- N vacancy near the interface of Si₃N₄ on the polar faces of GaN, a-Si₃N₄/GaN(000-1) N-face, interface 2, 1.8 Å into the a-Si₃N₄, site bonded to 3 Si: HSE06 (remark: one site in one model) total spin magnetization in charge state 0 1 Bohr magnetons, minimum silicon–silicon separation across the vacancy in the 0 charge state 2.44 Å, largest Hirshfeld atomic magnetic moment, on Si, in charge state 0 0.36 Bohr magnetons
- OsSi (Pm-3m), randomly placed Os atoms on Si sites, orientational average without atomic motion, starting from ferromagnetic order, defects on 12% of silicon positions or 6.1 out of 100 sites in the crystal: r²SCAN + Kubo-Greenwood on PBEsol geometries (remark: spin-orbit coupling, which is left out, would probably raise it; this functional tends to overestimate metals' moments; relaxed without spin) residual resistivity ρ_↑ of the spin channel parallel to the initial magnetic moments 340 μΩ-cm, spin-down residual resistivity (spin antiparallel to the initial moments) 340 μΩ-cm